First-principles data

Task: estimate the HSE06 result for strontium orthostannate (P4₂/ncm) (+0.5% [001] uniaxial strain).
Answer: volume per atom 14.9 Å³/atom

Task: estimate the PBEsol result for NaLuTe2 (R-3m).
Answer: electron effective mass 0.41 m₀

Task: estimate the HSE06+D3(BJ) result for Ga₂Te₂ClBr (P1) (Cm ordered phase).
Answer: calculated electronic band gap 1.88 eV

Task: estimate the AM05 result for VTi2Si2C5 (P3m1) (on the lattice of NbTi2Si2C5).
Answer: magnetization M 0.04 Bohr magnetons per atom